Relaxed structures from a DFT study of an O vacancy near the interface of ZrO2/SiO2 on Si(001)

They can include metastable forms and reference structures, such as a clean host or a free molecule. Learned potentials proposed many of the starting structures, and made any amorphous part.

A periodic cell (H8O259Si244Zr66), relaxed in HSE06:
577
Lattice="10.8885 10.8885 0 -10.8885 10.8885 0 1.0815 -0.3679 38.1182" pbc="T T T"
O -2.563 8.099 0.227
O -8.042 13.602 0.179
O 2.858 13.606 0.169
O -2.561 18.994 0.238
Si -1.418 9.249 0.28
Si -6.866 14.727 0.287
Si 4.033 14.73 0.303
Si -1.422 20.151 0.296
Si 1.598 1.703 0.436
Si 2.008 7.042 0.393
Si 1.597 12.609 0.428
Si 2.009 17.934 0.388
Si -3.684 6.963 0.517
Si -6.779 9.381 0.455
Si 4.106 9.379 0.453
Si -3.679 17.855 0.526
Si -1.715 3.561 0.647
Si -3.395 12.68 0.574
Si 7.501 12.672 0.599
Si -1.716 14.454 0.633
Si 0.246 8.135 1.57
Si 2.826 10.935 1.642
Si 0.248 19.027 1.57
Si 3.027 5.446 1.733
Si -8.057 10.931 1.652
Si -2.414 10.897 1.712
Si 8.478 10.896 1.743
Si -5.222 13.664 1.672
Si 5.669 13.66 1.683
Si 3.024 16.339 1.733
Si -2.582 5.375 1.827
Si -5.252 8.181 1.771
Si 5.635 8.182 1.772
Si -2.577 16.263 1.828
Si 0.103 2.743 1.871
Si 0.1 13.64 1.866
Si -1.102 6.783 3.019
Si -9.36 9.523 3.025
Si 1.526 9.525 3.019
Si -6.615 12.262 3.001
Si 4.268 12.258 3.001
Si -1.1 17.673 3.02
Si 1.558 4.146 3.084
Si -6.55 6.789 3.146
Si 4.338 6.788 3.146
Si -3.852 9.565 3.063
Si 7.031 9.562 3.074
Si 1.556 15.036 3.083
Si -1.106 1.284 3.216
Si -3.968 4.099 3.183
Si -1.113 12.17 3.198
Si -3.97 14.986 3.177
Si -7.977 8.18 4.409
Si -2.484 8.158 4.39
Si 2.909 8.18 4.405
Si -5.257 10.908 4.403
Si 5.626 10.907 4.408
Si -7.962 13.62 4.399
Si 2.924 13.62 4.398
Si -2.484 19.044 4.394
Si -2.542 2.699 4.46
Si 0.212 5.476 4.46
Si -10.634 10.826 4.519
Si 0.248 10.829 4.51
Si -2.543 13.586 4.452
Si 0.213 16.366 4.462
Si -5.251 5.458 4.559
Si -5.249 16.346 4.557
Si -1.158 4.083 5.795
Si 4.249 4.073 5.826
Si -3.834 6.828 5.823
Si 1.565 6.835 5.8
Si -6.603 9.536 5.781
Si -1.155 9.489 5.816
Si 4.282 9.534 5.782
Si -3.907 12.243 5.801
Si 6.979 12.243 5.803
Si -9.284 12.252 5.809
Si 1.599 12.251 5.804
Si -1.16 14.969 5.791
Si 4.247 14.96 5.826
Si -3.834 17.714 5.825
Si 1.567 17.723 5.803
Si -1.154 20.376 5.819
Si -2.528 10.878 7.136
Si 8.36 10.877 7.138
Si 0.211 2.72 7.154
Si -2.499 5.442 7.186
Si 2.907 5.464 7.158
Si 0.204 8.15 7.186
Si -5.229 8.184 7.16
Si 5.659 8.183 7.159
Si -7.938 10.898 7.182
Si 2.946 10.898 7.18
Si -5.253 13.609 7.162
Si 0.209 13.608 7.152
Si 5.634 13.609 7.164
Si -2.498 16.328 7.185
Si 2.907 16.352 7.161
Si 0.205 19.037 7.189
Si -1.175 1.355 8.498
Si -3.892 4.075 8.521
Si 1.558 4.107 8.514
Si -6.596 6.803 8.514
Si 4.292 6.803 8.514
Si -9.319 9.521 8.521
Si -3.864 9.539 8.525
Si 1.568 9.521 8.521
Si 7.024 9.539 8.526
Si -1.175 12.243 8.498
Si -6.577 12.259 8.548
Si 4.309 12.259 8.547
Si -3.891 14.962 8.521
Si 1.556 14.995 8.514
Si -1.148 6.8 8.56
Si -1.147 17.686 8.56
Si 2.95 2.777 9.862
Si -5.243 5.439 9.886
Si 0.207 5.435 9.911
Si 5.645 5.439 9.885
Si -7.938 8.174 9.884
Si -2.525 8.17 9.904
Si 2.95 8.175 9.883
Si 8.363 8.169 9.903
Si -5.197 10.905 9.896
Si 0.166 10.862 9.852
Si 5.69 10.905 9.895
Si 11.055 10.862 9.852
Si -2.543 13.589 9.88
Si 8.346 13.59 9.88
Si 2.949 13.665 9.863
Si 0.207 16.322 9.912
Si 1.558 1.373 11.099
Si 1.557 12.26 11.099
Si -1.206 4.079 11.224
Si -3.904 6.809 11.246
Si 1.583 6.814 11.243
Si 6.984 6.808 11.245
Si -6.535 9.526 11.226
Si 4.353 9.526 11.225
Si -1.206 14.966 11.224
Si 1.584 17.702 11.244
Si 4.313 4.099 11.297
Si -1.185 9.532 11.29
Si 9.703 9.532 11.288
Si -3.864 12.24 11.314
Si 7.023 12.241 11.313
Si 4.312 14.988 11.296
Si -7.924 10.968 12.428
Si 2.964 10.968 12.428
Si 0.171 2.648 12.462
Si 0.171 13.536 12.463
Si -2.554 5.457 12.603
Si 2.963 5.511 12.634
Si 0.217 8.168 12.604
Si -2.554 16.344 12.602
Si 2.963 16.399 12.635
Si 0.217 19.056 12.603
Si -5.208 8.172 12.663
Si 5.68 8.172 12.662
Si -2.56 10.843 12.725
Si 8.329 10.844 12.723
Si -5.215 13.613 12.686
Si 5.674 13.614 12.685
Si 1.529 4.038 13.736
Si 1.529 14.926 13.737
Si -9.224 9.599 13.77
Si 1.665 9.599 13.77
Si -1.162 6.813 13.958
Si -6.615 12.199 13.955
Si -1.107 12.206 13.958
Si 4.274 12.199 13.955
Si 9.781 12.206 13.957
Si -1.162 17.7 13.956
Si -6.637 6.915 14.083
Si 4.251 6.915 14.082
Si -3.88 15.005 14.056
Si 7.008 15.006 14.056
Si -3.884 9.472 14.18
Si 7.004 9.472 14.178
Si 2.619 2.517 15.101
Si 0.04 5.175 15.092
Si 2.619 13.404 15.101
Si 0.039 16.063 15.092
Si 0.56 0.181 15.189
Si -2.169 2.962 15.222
Si -7.611 8.775 15.245
Si 3.277 8.774 15.245
Si 0.56 11.069 15.189
Si -2.169 13.849 15.224
Si -5.793 10.399 15.254
Si 5.096 10.398 15.254
Si -5.035 5.762 15.354
Si 5.855 5.762 15.352
Si -2.645 7.841 15.503
Si 8.243 7.841 15.5
O 1.559 1.392 15.627
O 1.56 12.279 15.628
O -1.054 4.08 15.692
O -1.054 14.969 15.693
O -3.825 6.761 15.799
O 7.063 6.761 15.798
H 0.82 5.797 16.183
H 0.82 16.687 16.182
O 3.038 3.322 16.448
O 3.039 14.21 16.447
O 0.321 10.25 16.592
O -2.716 13.089 16.563
O 8.171 13.091 16.561
O 0.322 21.14 16.593
O 2.499 8.662 16.716
H -5.514 10.826 16.655
H 5.376 10.825 16.654
O 2.499 19.551 16.716
O 5.134 5.397 16.766
O 5.134 16.289 16.77
O -1.978 8.095 16.992
O -1.976 18.984 16.988
Si 1.294 9.371 17.565
Si 1.296 20.261 17.566
Si 2.583 3.392 17.997
O -0.846 5.936 18.049
Si 2.582 14.28 17.996
O -4.412 14.433 17.963
O 6.479 14.438 17.965
O -0.845 16.826 18.048
O 1.07 4.006 18.128
Si -3.019 13.617 18.062
Si 7.869 13.617 18.06
O 1.07 14.896 18.126
Si 5.318 4.648 18.176
Si -1.094 7.525 18.241
Si 5.318 15.538 18.179
Si -1.094 18.415 18.238
O 0.344 8.261 18.254
O 0.344 19.152 18.254
O -1.659 3.498 18.533
O -1.66 14.389 18.532
O -8.24 12.803 18.623
O 2.642 12.803 18.621
O 3.827 4.21 18.668
Si -0.385 4.516 18.695
O -8.913 10.272 18.726
O 1.972 10.272 18.726
O 3.827 15.096 18.669
Si -0.385 15.405 18.694
O -3.395 12.41 19.042
O 7.489 12.408 19.036
O -4.957 5.571 19.362
O 5.936 5.572 19.355
Si -8.83 11.652 19.57
Si 2.054 11.652 19.57
O -1.855 7.777 19.679
O -1.858 18.667 19.674
O 0.553 1.247 19.958
O 0.551 12.134 19.964
O -4.244 10.118 20.057
O 6.643 10.117 20.054
O -0.176 4.745 20.271
Si -3.358 11.464 20.337
Si 7.531 11.462 20.331
O -0.174 15.633 20.27
O 9.115 11.147 20.545
O -1.774 11.146 20.554
Si -4.515 5.209 20.88
O -7.956 11.486 20.915
O 2.932 11.486 20.912
Si -4.514 16.099 20.874
Si -0.499 1.03 21.138
Si -0.5 11.918 21.146
O -3.068 4.565 21.158
O -3.068 15.455 21.156
Si -1.684 8.012 21.28
Si -1.685 18.901 21.275
Zr -4.911 8.827 21.375
Zr 5.975 8.827 21.373
O -5.605 15.065 21.515
O 5.285 15.063 21.525
O -4.531 6.676 21.584
O 6.355 6.679 21.575
O -0.511 8.962 21.674
O -3.83 12.129 21.723
O 7.06 12.128 21.718
O -0.511 19.85 21.666
O 3.256 5.779 21.765
O 3.259 16.664 21.772
Zr -1.17 4.479 21.89
Zr -1.169 15.367 21.889
O -0.854 2.42 21.96
O -6.75 8.249 21.974
O 4.135 8.251 21.979
O -0.855 13.308 21.965
O -1.565 6.605 22.133
O -3.034 8.589 22.083
O 7.855 8.591 22.078
O -1.566 17.494 22.126
O 2.858 3.168 22.241
O 2.857 14.057 22.246
Si 3.897 4.386 22.28
O 1.546 7.692 22.272
Si 3.898 15.273 22.29
O 1.551 18.582 22.264
O 0.163 0.292 22.423
O 0.163 11.181 22.432
Si 3.018 7.198 22.483
Si 3.021 18.087 22.482
O -5.505 10.294 22.672
O 5.382 10.296 22.667
Zr -7.745 11.934 22.834
Zr 3.139 11.935 22.829
O 0.399 4.817 23.233
Zr 0.692 9.24 23.223
O 0.394 15.697 23.239
Zr 0.693 20.126 23.215
Zr -3.307 6.653 23.41
O -8.3 9.976 23.374
O 2.586 9.977 23.375
Zr -3.307 17.546 23.403
Zr -4.309 11.764 23.623
Zr 6.58 11.766 23.616
O -6.009 12.838 23.685
O 4.876 12.836 23.68
O 1.606 1.83 23.819
O 1.607 12.718 23.823
O 3.858 4.61 23.932
O -4.415 5.039 23.947
O 3.861 15.495 23.943
O -4.418 15.935 23.933
Zr -0.455 1.554 24.048
O -2.03 4.896 24.024
O -2.033 15.783 24.019
O -5.001 7.633 24.15
O 5.885 7.637 24.139
Zr -0.452 12.444 24.061
O -2.474 12.9 24.101
O 8.415 12.903 24.096
O 3.35 18.11 24.148
Zr 1.857 3.842 24.247
O 3.349 7.218 24.15
Zr -6.45 9.222 24.243
Zr 4.437 9.222 24.239
Zr 1.854 14.73 24.259
Zr -0.458 6.046 24.826
O 0.582 7.851 24.793
O 10.644 10.634 24.847
Zr -0.464 16.93 24.831
O 0.575 18.738 24.783
O -2.162 7.464 24.877
O -0.246 10.634 24.857
O -2.164 18.351 24.872
O -4.657 10.177 24.999
O 6.236 10.177 24.991
Zr 5.035 5.949 25.096
Zr -3.375 14.528 25.135
Zr 7.515 14.526 25.146
Zr 5.038 16.836 25.108
O -7.177 11.217 25.202
O 3.719 11.208 25.202
O 0.112 3.09 25.344
O 0.118 13.969 25.364
O 1.381 5.493 25.561
O -4.31 12.59 25.634
O 6.579 12.592 25.625
O 1.379 16.384 25.56
Zr -6.349 13.093 25.842
Zr 4.539 13.095 25.829
O 2.713 3.034 25.994
O 2.716 13.919 25.999
O -5.29 14.92 26.035
O -7.178 8.774 26.146
O 3.715 8.766 26.147
O 5.594 14.918 26.061
Zr 2.142 18.214 26.14
Zr 2.148 7.317 26.151
O 6.697 6.296 26.447
O -4.179 6.29 26.462
O 3.763 6.017 26.649
O -2.283 9.779 26.647
O 8.607 9.78 26.634
O 3.757 16.929 26.639
O -1.095 6.024 26.706
O -1.108 16.905 26.706
Zr -2.578 7.6 26.889
Zr 8.308 7.599 26.885
Zr -0.361 10.43 26.926
Zr 10.527 10.435 26.913
Zr -4.08 10.677 26.881
Zr 6.812 10.67 26.87
O 1.477 0.798 27.01
O -2.893 3.758 27.043
O 1.295 9.133 27.024
Zr -7.856 10.474 27.045
Zr 3.037 10.473 27.041
O 1.479 11.678 27.006
O -2.893 14.658 27.032
O 1.287 20.029 27.014
O -0.953 1.476 27.152
Zr 0.931 2.741 27.239
O -0.949 12.358 27.177
Zr 0.946 13.624 27.27
O -6.17 11.78 27.471
O 4.72 11.793 27.469
O -4.398 8.857 27.71
O 6.498 8.852 27.703
Zr -4.368 4.924 28.028
Zr -4.382 15.815 27.999
O -0.892 7.954 28.141
O -0.906 18.839 28.138
O 1.922 6.87 28.212
O 1.907 17.774 28.195
O -0.5 3.941 28.31
O 7.27 12.05 28.302
O -3.631 12.055 28.317
O -0.49 14.828 28.327
O 2.225 3.778 28.457
Zr -1.994 13.392 28.548
Zr 8.905 13.383 28.549
O -5.974 14.563 28.545
O 2.266 14.664 28.453
Zr 3.375 5.456 28.642
O 4.935 14.573 28.61
Zr 3.373 16.373 28.64
O -2.836 6.189 28.682
O -2.863 17.09 28.667
Zr -0.905 5.886 28.868
Zr -0.932 16.772 28.885
O -5.668 6.408 28.989
O 5.205 6.398 28.994
O -8.089 9.699 29.032
O 2.808 9.698 29.028
O -0.255 10.346 29.024
O 10.622 10.341 29.01
Zr 0.847 8.533 29.139
Zr 0.836 19.413 29.132
Zr -5.283 12.808 29.375
Zr 5.62 12.783 29.363
O 0.831 1.905 29.518
Zr 5.785 8.335 29.543
O 0.899 12.782 29.526
O -3.593 14.37 29.549
Zr -5.099 8.339 29.55
O 7.331 14.373 29.57
O -5.464 10.528 29.837
O 5.422 10.514 29.811
O -7.18 12.415 30.011
O 3.74 12.418 30.04
Zr 2.311 2.928 30.339
O 0.188 6.949 30.256
O 0.155 17.852 30.261
O 9.215 12.716 30.436
O -1.645 12.759 30.426
Zr 2.348 13.868 30.359
O -3.488 8.221 30.542
O 2.875 16.017 30.52
O 2.988 4.972 30.563
O 7.377 8.227 30.568
Zr -7.255 10.383 30.682
Zr 3.627 10.383 30.679
Zr -0.005 11.392 30.755
Zr 10.857 11.362 30.752
O -1.344 15.532 30.922
O -1.227 4.56 30.967
O 0.897 20.255 31.049
O -6.449 8.499 31.069
O 4.453 8.509 31.072
O 0.921 9.365 31.053
O 5.865 13.402 31.423
O -5.143 13.554 31.399
Zr -3.025 14.169 31.567
Zr 7.955 14.152 31.578
O 1.896 0.877 31.743
O 1.953 11.769 31.77
O 1.067 14.591 31.841
O 1.205 3.64 31.96
Si -3.147 8.423 32.108
Si 7.697 8.442 32.135
Si -0.308 15.392 32.141
Si -0.202 4.449 32.201
O 3.53 14.312 32.224
O -3.779 4.956 32.268
Zr 0.305 7.858 32.319
O -3.771 15.888 32.274
Zr 0.256 18.787 32.333
O 2.473 7.196 32.407
O -1.682 7.868 32.357
O 2.421 18.143 32.448
O -1.73 18.778 32.4
O -3.402 9.967 32.477
O 7.44 9.989 32.501
O -1.006 11.029 32.461
O 9.865 10.973 32.461
Zr 2.651 5.17 32.65
Si -6.294 13.802 32.607
Zr 2.522 16.103 32.63
Si 4.838 13.511 32.686
O 0.423 5.805 32.783
O -3.111 12.612 32.753
O 7.841 12.631 32.827
O 0.348 16.725 32.769
O -4.33 7.611 32.944
O -7.604 9.945 32.869
O 3.204 9.864 32.877
O 6.511 7.627 32.976
O -6.781 12.26 33.002
O 4.763 5.967 33.133
Si -2.488 11.169 33.086
Si 8.402 11.155 33.117
Si -8.175 11.447 33.139
O 4.251 12.034 33.052
O 4.765 16.882 33.145
Zr -6.815 8.002 33.158
Zr 4.084 7.994 33.155
Si 2.743 11.391 33.158
O -1.025 3.57 33.316
Si -4.479 5.969 33.283
Si 6.406 5.972 33.308
O -1.09 14.5 33.279
O 5.433 14.208 34.036
O -5.533 14.307 34.017
O 0.316 8.695 34.12
O 0.296 19.615 34.135
O 1.883 0.796 34.473
O 1.926 11.694 34.482
O 2.485 5.195 34.605
O 2.441 16.139 34.589
O -3.685 5.846 34.703
O -2.639 11 34.707
O 8.255 10.968 34.737
O -3.688 16.753 34.722
Si -0.883 14.345 34.929
Si -0.874 3.43 34.972
O 3.425 7.614 34.998
O 3.42 18.541 35.007
O 0.637 2.88 35.349
O 0.636 13.785 35.292
O -1.616 7.451 35.439
O -2.08 13.415 35.439
O 3.475 2.515 35.538
O -1.254 4.9 35.512
O 3.492 13.428 35.525
O 8.811 13.389 35.475
Si -5.797 13.717 35.517
O -1.239 15.813 35.494
O -1.622 18.361 35.459
Si 2.461 6.445 35.627
Si -0.12 8.115 35.553
O -4.687 12.511 35.639
Si 1.965 12.842 35.635
Si 5.116 13.687 35.563
Si 2.451 17.374 35.63
Si -0.132 19.039 35.572
Si 1.959 1.921 35.651
Si -2.398 6.054 35.679
Si -3.087 12.171 35.725
O 6.208 12.469 35.705
Si -2.39 16.956 35.688
Si 7.816 12.136 35.763
O 0.949 6.957 35.898
O 0.948 17.894 35.928
O -0.063 9.187 36.802
O -5.477 14.678 36.807
O 5.437 14.677 36.82
O -0.083 20.11 36.82
O 1.891 1.196 37.1
O 2.878 5.898 37.098
O 1.885 12.133 37.09
O 2.88 16.798 37.087
O -3.029 6.001 37.173
O -2.772 11.711 37.233
O -3.014 16.884 37.184
O 8.141 11.672 37.265
H -0.158 3.628 37.439
H -5.049 9.59 37.366
H 5.835 9.585 37.362
H -0.156 14.521 37.425
O -6.783 7.886 38.094
O 4.102 7.883 38.094
